First-principles data

| formula | space group | case | method | average volume per atom [Å3/atom] |
|---|---|---|---|---|
| CdZnSnO4 | Imma | -1.5% uniaxial strain along [100] | GGA-PBEsol | 12.7 |
| CrTi4NbN6 | P-3m1 | -1% uniaxial strain along [0001] | PET-OMat-S (machine-learned potential) | 9.7 |